Calculated properties

1. hexagonal gallium mononitride, nitrogen interstitial paired with a scandium atom occupying a gallium lattice site, charge 0, spin 1/2, about C1 symmetry, nucleus: Ga with 4 N at 1.91 to 1.96 Å, 4.39 Å from the atom with the most spin: HSE06 (remark: the isotropic part lacks core polarization) Fermi contact term for ⁶⁹Ga 11.2 MHz, b(⁶⁹Ga) (axial hf term, A∥ = a + 2b) 1.44 MHz
2. beta-gallium sesquioxide, zinc atom occupying a gallium lattice site paired with a nitrogen atom occupying an oxygen lattice site, charge +3, spin 1/2, on the Ga site with 4 O at a mean 1.84 Å and the O site with 3 Ga at a mean 1.91 Å, about Cs symmetry, nucleus: Ga with 6 O at 1.86 to 2.25 Å, 2.62 Å from the atom with the most spin: DD-PBE0 on HSE06 geometries (remark: the isotropic part lacks core polarization) Fermi contact term for ⁶⁹Ga 42.4 MHz, b(⁶⁹Ga) (axial hf term, A∥ = a + 2b) 2.86 MHz